CaCoS2O8 (space group C2/m), +1% uniaxial strain along [100], other dimensions held | r²SCAN | highest spin moment of any atom 2.731 Bohr magnetons | strain-induced change in total energy 0.097 meV/atom | uniaxial stress (tension positive) 0.812 GPa
La3FeO6 (space group Cmc21) | TASK | highest spin moment of any atom 4.054 Bohr magnetons